Compound & Space group & System & Method & Remark & Result \\
\hline
PbCdSTe & P3m1 & - & DFT (PBEsol) & - & cell volume per atom 32.9 Å^3/atom \\
Sc$_2$TiGeC & P4/mmm, #123 & - & DFT (r2SCAN) & - & DOS near E$_F$ (about ±0.2 eV) 0.657 states/eV per atom \\
In$_4$Si$_3$GeO$_{14}$ & Pm, #6 & - & DFT (PBEsol) & - & cell volume per atom 12.0 Å^3/atom \\
PSeCl & P3m1, #156 & - & r²SCAN+D3(BJ) & - & cell volume per atom 22.0 Å^3/atom \\
L12 MnNi$_3$ & - & -0.8% (001) biaxial strain & MEAM (force field) & without LO-TO splitting & highest optical phonon frequency at Γ 325 cm^-1 \\
MgCdSSe & P6$_3$mc, #186 & - & hybrid DFT (HSE06) & - & cell volume per atom 25.8 Å^3/atom \\
RbTaSCl$_4$ & C2, #5 & - & rVV10 & - & lowest Γ-point phonon frequency excluding acoustic modes (imaginary reported as negative) 54.76 cm^-1 \\
SrCa$_2$Cu & P4mm, #99 & - & HSEsol & - & DOS near E$_F$ (about ±0.2 eV) 0.789 states/eV per atom; mean carrier speed at the Fermi energy 3.762 10⁵ m/s \\